Calculated properties

formula & system & theory & remark & result \\
\hline
gas-phase formation of WH$_{4}$(O) and SiH$_{3}$Cl from WH$_{3}$(O)Cl and SiH$_{4}$ via ligand exchange & - & CCSD(T)//ωB97X-D3(BJ) & not checked against measurements & ΔH$_{r}$(T = 298 K) 113.1 kJ/mol \\
the gas-phase oxidative addition Rh(hfac)(CO)2 + SiH2Cl2 → RhH(SiHCl2)(hfac)(CO)2 & hfac: hexafluoroacetylacetonate & PW6B95-D3(BJ)//ωB97X-D3(BJ) & the same calculation in ωB97M-V missed its lab check on transition metals' reaction enthalpies & ΔH$_{r}$(T = 298 K) 0.5 kJ/mol \\
gas-phase protolysis Pt(CH3)3Cp + HBr → Pt(CH3)2CpBr + CH4 & - & ωB97M-V//ωB97X-D3(BJ) & this method missed its lab check on transition metals' reaction enthalpies & ΔH$_{r}$(T = 298 K) -94.7 kJ/mol; Gibbs free energy change for the reaction at 100 °C and 1 bar -87.2 kJ/mol; Gibbs free energy change for the reaction at 200 °C and 1 bar -85.3 kJ/mol; Gibbs free energy change for the reaction at 300 °C and 1 bar -83.3 kJ/mol; Gibbs free energy change for the reaction at 400 °C and 1 bar -81.2 kJ/mol \\
abstraction reaction SiH$_{3}$N(CH$_{3}$)$_{2}$ + CF$_{3}$ → SiH$_{3}$N(CH$_{2}$)(CH$_{3}$) + CHF$_{3}$ in the gas phase & - & r2SCAN-D4//ωB97X-D3(BJ) & - & ΔH$_{r}$(T = 298 K) -55.7 kJ/mol \\
gas-phase abstraction Ir(acac)3 + CH3 → Ir(CH3C(O)CHC(CH2)O)(acac)2 + CH4 & acac: acetylacetonate & ωB97M-V//ωB97X-D3(BJ) & this method missed its lab check on transition metals' reaction enthalpies & ΔH$_{r}$(T = 298 K) -43.1 kJ/mol; Gibbs free energy change for the reaction at 100 °C and 1 bar -43.9 kJ/mol; Gibbs free energy change for the reaction at 200 °C and 1 bar -44.4 kJ/mol; Gibbs free energy change for the reaction at 300 °C and 1 bar -44.9 kJ/mol; Gibbs free energy change for the reaction at 400 °C and 1 bar -45.3 kJ/mol \\
gas-phase formation of TaH$_{2}$I$_{3}$ and SiH$_{3}$I from TaHI$_{4}$ and SiH$_{4}$ via ligand exchange & - & PBE0-D3(BJ)//ωB97X-D3(BJ) & not checked against measurements & ΔH$_{r}$(T = 298 K) 59.5 kJ/mol \\
H$_{2}$S oxidative addition at Rh(Me-amd)(CO)$_{2}$ forming RhH(Me-amd)(SH)(CO)$_{2}$ in the gas phase & Me-amd: N,N'-dimethylacetamidinate & r2SCAN-D4//ωB97X-D3(BJ) & the same calculation in ωB97M-V missed its lab check on transition metals' reaction enthalpies; a species has a lower, rearranged form & ΔH$_{r}$(T = 298 K) -3.8 kJ/mol \\
the gas-phase ligand exchange NbH2F3 + AlH3 → NbH3F2 + AlH2F & - & r2SCAN-D4//ωB97X-D3(BJ) & not checked against measurements & ΔH$_{r}$(T = 298 K) -46.4 kJ/mol \\
the gas-phase ligand exchange Co(acac)2 + BCl3 → Co(acac)Cl + BCl2OC(CH3)(CHC(CH3)(O)) & acac: acetylacetonate & PBE0-D3(BJ)//ωB97X-D3(BJ) & not checked against measurements & ΔH$_{r}$(T = 298 K) -59.3 kJ/mol \\
the gas-phase protolysis Si(CH3)4 + CH3C(O)OH → Si(CH3)3(OC(CH3)(O)) + CH4 & - & PW6B95-D3(BJ)//ωB97X-D3(BJ) & - & ΔH$_{r}$(T = 298 K) -110.2 kJ/mol \\
gas-phase abstraction Ru(EtCp)(dmpd) + F → Ru(CH3C(CH2)CHC(CH2)CH2)(EtCp) + HF & dmpd: 2,4-dimethylpentadienyl & PW6B95-D3(BJ)//ωB97X-D3(BJ) & the same calculation in ωB97M-V missed its lab check on transition metals' reaction enthalpies & ΔH$_{r}$(T = 298 K) -159.6 kJ/mol \\
gas-phase conversion of RhCl(CO)$_{2}$ to Rh(CH$_{3}$CH$_{2}$O)(CO)$_{2}$ via protonolysis by CH$_{3}$CH$_{2}$OH with release of HCl & - & r2SCAN-D4//ωB97X-D3(BJ) & the same calculation in ωB97M-V missed its lab check on transition metals' reaction enthalpies & ΔH$_{r}$(T = 298 K) 40.1 kJ/mol \\
gas-phase reaction Ir(Me-amd)(CO) + CH$_{3}$CH$_{2}$I → Ir(Me-amd)(C$_{2}$H$_{5}$)I(CO) & Me-amd: N,N'-dimethylacetamidinate & ωB97M-V//ωB97X-D3(BJ) & this method missed its lab check on transition metals' reaction enthalpies & ΔH$_{r}$(T = 298 K) -241.8 kJ/mol; Gibbs free energy change for the reaction at 100 °C and 1 bar -168.8 kJ/mol; Gibbs free energy change for the reaction at 200 °C and 1 bar -148.7 kJ/mol; Gibbs free energy change for the reaction at 300 °C and 1 bar -128.6 kJ/mol; Gibbs free energy change for the reaction at 400 °C and 1 bar -108.7 kJ/mol \\
gas-phase conversion of WCl$_{4}$F$_{2}$ to WCl$_{3}$F$_{3}$ via protonolysis by HF with release of HCl & - & PW6B95-D3(BJ)//ωB97X-D3(BJ) & the same calculation in ωB97M-V missed its lab check on transition metals' reaction enthalpies & ΔH$_{r}$(T = 298 K) -25.2 kJ/mol \\
vapor-phase oxidative addition (OA) step RhCl₃ + CH₄ → RhH(CH₃)Cl₃ & - & ωB97M-V//ωB97X-D3(BJ) & this method missed its lab check on transition metals' reaction enthalpies; a ground state's spin is unsure; a species has a lower, rearranged form; a species is a high-lying triplet, not what would really form & ΔH$_{r}$(T = 298 K) 115.6 kJ/mol; Gibbs free energy change for the reaction at 100 °C and 1 bar 160.5 kJ/mol; Gibbs free energy change for the reaction at 200 °C and 1 bar 172.4 kJ/mol; Gibbs free energy change for the reaction at 300 °C and 1 bar 184.0 kJ/mol; Gibbs free energy change for the reaction at 400 °C and 1 bar 195.3 kJ/mol \\
the gas-phase ligand exchange RuOF4 + SiH2Cl2 → RuH(O)F3 + SiHCl2F & - & r2SCAN-D4//ωB97X-D3(BJ) & not checked against measurements; a species has a lower, rearranged form & ΔH$_{r}$(T = 298 K) -157.9 kJ/mol \\